Calculated properties

Task: estimate the r2SCAN result for Hf2InB2 [Cmmm].
Answer: Fermi-level density of states 0.29 per eV per atom

Q: What does r2SCAN give for Pb3MgNb2O9 [Cm]?
A: The first-neighbor distance r(Nb–O) is 1.84 Å, the first-neighbor distance r(Mg–O) is 2.03 Å and the first-neighbor distance r(Pb–O) is 2.36 Å.